Computed values

We ran r2SCAN-D4/SMD//B3LYP-D4 on OH⁻-mediated aqueous cleavage of the Si-O bond, deposited-SiO₂ cluster model Si(OH)₃-OC(O)CH₃ (3 extra explicit H2O, [etchant] = 1 M, associative pathway) (remark: this method missed its lab check) and found that its largest free energy barrier at 25 °C measured from the reactants or any preceding minimum is 49.8 kJ/mol and its log10(k_Eyring/s⁻¹) per bond at 25 °C with 1 mol/L etchant is 4.1. We ran r2SCAN-D4/SMD//B3LYP-D4 on the aqueous cleavage of the Ga-O bond of Ga(OH)2(H2O)-OSn(OH)3 (a cluster model of an oxide of In, Ga, Zn or Sn, such as IGZO or ITO) by acid hydrolysis with H3O⁺ (3 further explicit waters, etchant at 1 mol/L, hydrolysis) (remark: this method missed its lab check; a structure keeps a stray imaginary mode; the metal has fewer neighbors than in many solids, so may react far more easily than its film; the metal may hold too few waters; ωB97M-V's barriers on metals are below measured ones; forms with a further bridge, which can be much lower, were left out) and found that its largest free energy barrier at 25 °C measured from the reactants or any preceding minimum is 45.0 kJ/mol and its log10(k_Eyring/s⁻¹) per bond at 25 °C with 1 mol/L etchant is 4.9. When the aqueous reaction Zn(OH)(H₂O)₂-OIn(OH)₂(H₂O) + H₃PO₄ (Zn-O scission, cluster model of In, Ga, Zn or Sn oxide, e.g. IGZO, ITO) (plus 3 explicit H2O, etchant conc. 1 M, route beginning with attachment of the incoming group to the metal) is calculated with PBE0-D3(BJ)/SMD//B3LYP-D4 (remark: this method missed its lab check; a lower path may exist; the metal has fewer neighbors than in many solids, so may react far more easily than its film; the metal may hold too few waters; ωB97M-V's barriers on metals are below measured ones; forms with a further bridge, which can be much lower, were left out), the largest free energy barrier at 25 °C measured from the reactants or any preceding minimum is 34.2 kJ/mol and the log10(k_Eyring/s⁻¹) per bond at 25 °C with 1 mol/L etchant is 6.8. When aqueous-phase Si–O bond breaking by H₃PO₄ in the Si(OH)₃-OC(O)CH₃ cluster modelling deposited SiO₂ (3 extra explicit H2O, [etchant] = 1 M, associative pathway) is calculated with ωB97M-V/C-PCM//B3LYP-D4 (remark: this method missed its lab check), the largest free energy barrier at 25 °C measured from the reactants or any preceding minimum is 29.1 kJ/mol and the log10(k_Eyring/s⁻¹) per bond at 25 °C with 1 mol/L etchant is 7.7. When acid hydrolysis of the B-O bond in B(OH)₂-OSi(OH)₃ (a borosilicate glass cluster model) with H₃O⁺ in aqueous solution (4 extra explicit H2O, [etchant] = 1 M, associative pathway) is calculated with ωB97M-V/SMD//B3LYP-D4 (remark: this method missed its lab check; probably too high, as the hydronium must stay beside the bond), the largest free energy barrier at 25 °C measured from the reactants or any preceding minimum is 63.4 kJ/mol, the log10(k_Eyring/s⁻¹) per bond at 25 °C with 1 mol/L etchant is 1.7 and the log_10 of the per-bond second-order Eyring rate constant (M⁻¹ s⁻¹) at 25 °C in the dilute limit is 1.7. We ran ωB97M-V/SMD//B3LYP-D4 on water-induced Ta–N bond breaking at an oxidized tantalum nitride surface under aqueous conditions (cluster model: TaO(OH)₂-NHTaO(OH)₂) (hydrolysis in pure water, 3 additional explicit water molecules) (remark: this method missed its lab check; the metal has fewer neighbors than in many solids, so may react far more easily than its film; the metal may hold too few waters; ωB97M-V's barriers on metals are below measured ones; forms with a further bridge, which can be much lower, were left out) and found that its largest free energy barrier at 25 °C measured from the reactants or any preceding minimum is 44.0 kJ/mol. We ran ωB97M-V/C-PCM//B3LYP-D4 on the reaction of H₃PO₄ with Si(OH)₃–OSiH₃ (model compound for SiO₂) that cleaves the Si–O linkage in aqueous solution (microsolvated with 1 extra explicit H₂O, c(etchant) = 1 mol L⁻¹, associative mechanism, an alternative to the lowest path found) (remark: this method missed its lab check) and found that its largest free energy barrier at 25 °C measured from the reactants or any preceding minimum is 82.8 kJ/mol. We ran ωB97M-V/SMD//B3LYP-D4 on the cleavage of the Ge–Si bond by aqueous F⁻ in the GeH₂(SiH₃)-SiH₃ cluster model of SiGe (direct mechanism with no adduct intermediate, 4 additional explicit waters, etchant concentration 1 mol/L) (remark: this method missed its lab check; ωB97M-V's barriers for Ge and SiGe are far above those from measured etch rates) and found that its largest free energy barrier at 25 °C measured from the reactants or any preceding minimum is 166.7 kJ/mol, its log10(k_Eyring/s⁻¹) per bond at 25 °C with 1 mol/L etchant is -16.4 and its log_10 of the per-bond second-order Eyring rate constant (M⁻¹ s⁻¹) at 25 °C in the dilute limit is -16.4. When Ga–N bond scission in Ga(OH)F(H₂O)-NHGa(OH)₂(H₂O), a molecular model of GaN, via acidic hydrolysis with H₃O⁺ in water (3 additional explicit water molecules, 1 M etchant, hydrolysis) is calculated with r2SCAN-D4/SMD//B3LYP-D4 (remark: this method missed its lab check; the metal has fewer neighbors than in many solids, so may react far more easily than its film; the metal may hold too few waters; ωB97M-V's barriers on metals are below measured ones; forms with a further bridge, which can be much lower, were left out), the largest free energy barrier at 25 °C measured from the reactants or any preceding minimum is 73.3 kJ/mol and the log10(k_Eyring/s⁻¹) per bond at 25 °C with 1 mol/L etchant is 0.0. We ran ωB97M-V/SMD//B3LYP-D4 on the aqueous cleavage of the Si-O bond of Si(CH2Cl)(CH3)2-OSiH3 (a cluster model of a silylated oxide or low-k film) by HF (3 further explicit waters, etchant at 1 mol/L, associative path) (remark: this method missed its lab check) and found that its largest free energy barrier at 25 °C measured from the reactants or any preceding minimum is 99.8 kJ/mol, its log10(k_Eyring/s⁻¹) per bond at 25 °C with 1 mol/L etchant is -4.7 and its log_10 of the per-bond second-order Eyring rate constant (M⁻¹ s⁻¹) at 25 °C in the dilute limit is -4.7. When the reaction of H₃PO₄ with Si(OH)₃–OSi(OH)₃ (model compound for SiO₂) that cleaves the Si–O linkage in aqueous solution (no explicit water beyond the model, etchant concentration 1 mol·L⁻¹, secondary associative path (not the lowest found)) is calculated with ωB97M-V/SMD//B3LYP-D4 (remark: this method missed its lab check), the largest free energy barrier at 25 °C measured from the reactants or any preceding minimum is 90.6 kJ/mol. When aqueous-phase scission of the indium–nitrogen bond in InCl₂(H₂O)-NHIn(OH)₂(H₂O) (a molecular model for InN) by the OH⁻ ion (3 additional explicit water molecules, 1 M etchant, hydrolysis) is calculated with LC-ωPBE-D3(BJ)/SMD//B3LYP-D4 (remark: this method missed its lab check; the metal has fewer neighbors than in many solids, so may react far more easily than its film; the metal may hold too few waters; ωB97M-V's barriers on metals are below measured ones; forms with a further bridge, which can be much lower, were left out), the largest free energy barrier at 25 °C measured from the reactants or any preceding minimum is 59.9 kJ/mol and the log10(k_Eyring/s⁻¹) per bond at 25 °C with 1 mol/L etchant is 2.3. We ran ωB97M-V/SMD//B3LYP-D4 on the wet chemical oxidation of the Ge-Si bond in SiGe (cluster model Ge(SiH₃)(OH)F-SiH₃) by HO₂⁻ in water (+3 explicit H₂O, c(etchant) = 1 mol/L, stepwise oxidation, alternative to the most favorable path found) (remark: this method missed its lab check; rough, as a constrained structure stands in for a saddle; ωB97M-V's barriers for Ge and SiGe are far above those from measured etch rates) and found that its largest free energy barrier at 25 °C measured from the reactants or any preceding minimum is 54.2 kJ/mol. When the aqueous cleavage of the Ge-Ge bond of Ge(OH)2-Ge on an edge of a ten-atom cage cut from germanium and capped with H, as on a (100) face (a cluster model of germanium) by OH⁻ (3 extra explicit H2O, [etchant] = 1 M, associative pathway) is calculated with LC-ωPBE-D3(BJ)/SMD//B3LYP-D4 (remark: this method missed its lab check; ωB97M-V's barriers for Ge and SiGe are far above those from measured etch rates), the largest free energy barrier at 25 °C measured from the reactants or any preceding minimum is 89.0 kJ/mol and the log10(k_Eyring/s⁻¹) per bond at 25 °C with 1 mol/L etchant is -2.8. When Si–Si bond cleavage in the silicon cluster model SiH₂(OH)-SiH₃ by HF and H₃O⁺ in aqueous solution (with 3 extra water molecules treated explicitly, 1 mol L⁻¹ preassembled etchant, via an associative pathway) is calculated with r2SCAN-D4/SMD//B3LYP-D4 (remark: this method missed its lab check), the largest free energy barrier at 25 °C measured from the reactants or any preceding minimum is 102.4 kJ/mol and the log10 k (Eyring, per bond, k in s⁻¹, 25 °C, 1 M preassociated etchant) is -5.1. When Zr–N bond scission by HF(aq) in the ZrF₃-NH₂ cluster model of an oxidized Zr nitride surface (plus 3 explicit H2O, etchant conc. 1 M, route beginning with attachment of the incoming group to the metal) is calculated with r2SCAN-D4/SMD//B3LYP-D4 (remark: this method missed its lab check; the metal has fewer neighbors than in many solids, so may react far more easily than its film; the metal may hold too few waters; ωB97M-V's barriers on metals are below measured ones), the largest free energy barrier at 25 °C measured from the reactants or any preceding minimum is 39.9 kJ/mol and the log10(k_Eyring/s⁻¹) per bond at 25 °C with 1 mol/L etchant is 5.8. We ran LC-ωPBE-D3(BJ)/SMD//B3LYP-D4 on aqueous HF attack on the In-O bond joining In(OH)₂(H₂O) and OZn(OH)(H₂O)₂ in a cluster model of an In/Ga/Zn/Sn oxide like IGZO or ITO (1 M etchant, 3 extra explicit solvent waters, competing path to the lowest found, bond from metal to incoming group forms first) (remark: this method missed its lab check; the metal has fewer neighbors than in many solids, so may react far more easily than its film; the metal may hold too few waters; ωB97M-V's barriers on metals are below measured ones; forms with a further bridge, which can be much lower, were left out) and found that its largest free energy barrier at 25 °C measured from the reactants or any preceding minimum is 36.7 kJ/mol. When the aqueous-phase reaction of HF plus H₃O⁺ with the hafnium silicate model cluster HfF₃–OSi(OH)₃ that breaks the Hf–O bond (explicit solvation by 3 extra waters, 1 molar etchant in preassociated form, bond from metal to entering group formed first) is calculated with PBE0-D3(BJ)/SMD//B3LYP-D4 (remark: this method missed its lab check; B3LYP-D4 and ωB97M-V disagree, so the saddle may be misplaced; the metal has fewer neighbors than in many solids, so may react far more easily than its film; the metal may hold too few waters; ωB97M-V's barriers on metals are below measured ones; forms with a further bridge, which can be much lower, were left out), the largest free energy barrier at 25 °C measured from the reactants or any preceding minimum is 47.5 kJ/mol and the log10 k (Eyring, per bond, k in s⁻¹, 25 °C, 1 M preassociated etchant) is 4.5. When the aqueous cleavage of the Si-O bond of SiF3-OSiH3 (a cluster model of SiO2) by water (4 further explicit waters, in pure water, associative path) is calculated with PBE0-D3(BJ)/SMD//B3LYP-D4 (remark: this method missed its lab check), the largest free energy barrier at 25 °C measured from the reactants or any preceding minimum is 36.6 kJ/mol and the log10(k_Eyring/s⁻¹) per bond at 25 °C in pure water is 6.4. We ran LC-ωPBE-D3(BJ)/SMD//B3LYP-D4 on the aqueous cleavage of the Si-H bond of SiH2(NH2)-H (a cluster model of hydrogen-rich nitride or polysilazane) by water (microsolvated by 3 additional waters, in pure water, associative channel) (remark: this method missed its lab check; probably overstates the barrier, as another protonated group would leave first) and found that its largest free energy barrier at 25 °C measured from the reactants or any preceding minimum is 99.8 kJ/mol and its log10(k_Eyring/s⁻¹) per bond at 25 °C in pure water is -4.7. We ran LC-ωPBE-D3(BJ)/SMD//B3LYP-D4 on the aqueous cleavage of the Mo-O bond of MoO2(OH)-OMoO2OH (a cluster model of MoO3) by H3PO4 (no further explicit waters, etchant at 1 mol/L, a path on which the metal first binds the new group) (remark: this method missed its lab check; the metal has fewer neighbors than in many solids, so may react far more easily than its film; the metal may hold too few waters; ωB97M-V's barriers on metals are below measured ones; forms with a further bridge, which can be much lower, were left out) and found that its largest free energy barrier at 25 °C measured from the reactants or any preceding minimum is 36.5 kJ/mol and its log10(k_Eyring/s⁻¹) per bond at 25 °C with 1 mol/L etchant is 6.4. We ran r2SCAN-D4/SMD//B3LYP-D4 on the aqueous oxidation of the Si-Si bond of SiH(OH)-SiH2 in the ring SiH(OH)(SiH2)5 (a cluster model of amorphous silicon) by H2O2 (extra explicit H2O: 3, etchant: 1 mol/L, reaction type: multistep oxidation) (remark: this method missed its lab check) and found that its largest free energy barrier at 25 °C measured from the reactants or any preceding minimum is 69.8 kJ/mol and its log10(k_Eyring/s⁻¹) per bond at 25 °C with 1 mol/L etchant is 0.6. We ran LC-ωPBE-D3(BJ)/SMD//B3LYP-D4 on the aqueous Ge–Si oxidation reaction between H₂O₂ and the Ge(SiH₃)(OH)F–SiH₃ molecular cluster model of SiGe (extra explicit H2O: 3, etchant: 1 mol/L, reaction type: multistep oxidation) (remark: this method missed its lab check; rough, as its top isn't a saddle; ωB97M-V's barriers for Ge and SiGe are far above those from measured etch rates) and found that its largest free energy barrier at 25 °C measured from the reactants or any preceding minimum is 107.3 kJ/mol and its log10(k_Eyring/s⁻¹) per bond at 25 °C with 1 mol/L etchant is -6.0. We ran LC-ωPBE-D3(BJ)/SMD//B3LYP-D4 on the oxidation by aqueous ClO⁻ of the Si-Si bond at a (100)-like SiH(OH)-Si edge site of the H-terminated Si10 cage model of silicon (+3 explicit H₂O, c(etchant) = 1 mol/L, stepwise oxidation, alternative to the most favorable path found) (remark: this method missed its lab check; only the oxidant's O transfer was searched, and its Cl transfer may be much faster) and found that its largest free energy barrier at 25 °C measured from the reactants or any preceding minimum is 86.6 kJ/mol. When the aqueous oxidation of the Si-H bond of SiH3-H by peracetic acid with HF (3 more explicit waters, c(etchant) = 1 mol/L, etchant preassembled, oxidation in one step) is calculated with PBE0-D3(BJ)/SMD//B3LYP-D4 (remark: this method missed its lab check), the largest free energy barrier at 25 °C measured from the reactants or any preceding minimum is 116.0 kJ/mol and the log10 k (Eyring, per bond, k in s⁻¹, 25 °C, 1 M preassociated etchant) is -7.5. When the reaction of HCl with Ga(OH)F(H₂O)–NHGa(OH)₂(H₂O) (model compound for GaN) that cleaves the Ga–N linkage in aqueous solution (explicit solvation by 3 extra waters, 1 molar etchant in preassociated form, bond from metal to entering group formed first) is calculated with r2SCAN-D4/SMD//B3LYP-D4 (remark: this method missed its lab check; the metal has fewer neighbors than in many solids, so may react far more easily than its film; the metal may hold too few waters; ωB97M-V's barriers on metals are below measured ones; forms with a further bridge, which can be much lower, were left out), the largest free energy barrier at 25 °C measured from the reactants or any preceding minimum is 55.1 kJ/mol and the log10 k (Eyring, per bond, k in s⁻¹, 25 °C, 1 M preassociated etchant) is 3.1. We ran PBE0-D3(BJ)/SMD//B3LYP-D4 on hydrolysis of the Ge-O bond of GeF₃-OSi(OH)₃ under acidic conditions with H₃O⁺ in aqueous solution (cluster model of a silicate of Ge) (3 extra explicit H2O, [etchant] = 1 M, associative pathway) (remark: this method missed its lab check) and found that its largest free energy barrier at 25 °C measured from the reactants or any preceding minimum is 32.5 kJ/mol and its log10(k_Eyring/s⁻¹) per bond at 25 °C with 1 mol/L etchant is 7.1. We ran LC-ωPBE-D3(BJ)/SMD//B3LYP-D4 on the aqueous cleavage of the Si-N bond of Si(SiH3)3-NHSiH3 (a cluster model of silicon-rich nitride) by acid hydrolysis with H3O⁺ (3 extra explicit H2O, [etchant] = 1 M, associative pathway) (remark: this method missed its lab check; rough, as its top isn't a saddle; ωB97M-V's Si-N barriers are far below those from measured etch rates) and found that its largest free energy barrier at 25 °C measured from the reactants or any preceding minimum is 38.4 kJ/mol and its log10(k_Eyring/s⁻¹) per bond at 25 °C with 1 mol/L etchant is 6.1. We ran PBE0-D3(BJ)/SMD//B3LYP-D4 on the reaction of the silicon oxynitride model cluster Si(NH₂)₃-OSiH₃ with H₃PO₄ and H₃O⁺ in water to break the Si–O bond (with 3 extra water molecules treated explicitly, 1 mol L⁻¹ preassembled etchant, via an associative pathway) (remark: this method missed its lab check; probably overstates the barrier, as another protonated group would leave first) and found that its largest free energy barrier at 25 °C measured from the reactants or any preceding minimum is 71.5 kJ/mol and its log10 k (Eyring, per bond, k in s⁻¹, 25 °C, 1 M preassociated etchant) is 0.3. When the cleavage of the Sc–N bond by aqueous F⁻ in the ScF₂(H₂O)-NHSc(OH)₂(H₂O) cluster model of ScN (plus 3 explicit H2O, etchant conc. 1 M, route beginning with attachment of the incoming group to the metal) is calculated with PBE0-D3(BJ)/SMD//B3LYP-D4 (remark: this method missed its lab check; the metal has fewer neighbors than in many solids, so may react far more easily than its film; the metal may hold too few waters; ωB97M-V's barriers on metals are below measured ones; forms with a further bridge, which can be much lower, were left out), the largest free energy barrier at 25 °C measured from the reactants or any preceding minimum is 52.0 kJ/mol and the log10(k_Eyring/s⁻¹) per bond at 25 °C with 1 mol/L etchant is 3.7. When the aqueous cleavage of the Ta-O bond of TaO(OH)2-OTaO(OH)2 (a cluster model of Ta2O5) by acid hydrolysis with H3O⁺ (4 further explicit waters, etchant at 1 mol/L, hydrolysis) is calculated with ωB97M-V/C-PCM//B3LYP-D4 (remark: this method missed its lab check; the metal has fewer neighbors than in many solids, so may react far more easily than its film; the metal may hold too few waters; ωB97M-V's barriers on metals are below measured ones; forms with a further bridge, which can be much lower, were left out), the largest free energy barrier at 25 °C measured from the reactants or any preceding minimum is 86.1 kJ/mol and the log10(k_Eyring/s⁻¹) per bond at 25 °C with 1 mol/L etchant is -2.3. When the aqueous cleavage of the Si-H bond of SiH2(NH2)-H (a cluster model of hydrogen-rich nitride or polysilazane) by HF (3 further explicit waters, etchant at 1 mol/L, associative path) is calculated with ωB97M-V/SMD//B3LYP-D4 (remark: this method missed its lab check; probably overstates the barrier, as another protonated group would leave first), the largest free energy barrier at 25 °C measured from the reactants or any preceding minimum is 102.8 kJ/mol, the log10(k_Eyring/s⁻¹) per bond at 25 °C with 1 mol/L etchant is -5.2 and the log_10 of the per-bond second-order Eyring rate constant (M⁻¹ s⁻¹) at 25 °C in the dilute limit is 3.2.